{"formula": "CsAs4O6F", "sg": "P6/mmm", "xc": "HSE06+D3", "calculated minimum direct band gap [eV]": 4.97, "crystallographic density Dx [g/cm^3]": 4.11, "energy above the convex hull of competing phases [meV atom⁻¹]": 55}
{"formula": "Cd-doped InP (1×10¹⁶ cm⁻³) under +0.52% strain", "xc": "VASP (r2SCAN)", "remark": "the next with an even envelope", "energy separation to the next level [meV]": 24.4}
{"formula": "TaOsTe4", "sg": "Pmn21", "xc": "r2SCAN+rVV10", "exfoliation energy normalised by in-plane area [meV Å⁻²]": 23.6}
{"formula": "HfAu2", "sg": "I4/mmm", "xc": "r2SCAN", "atomic volume [Å³/atom]": 18.4}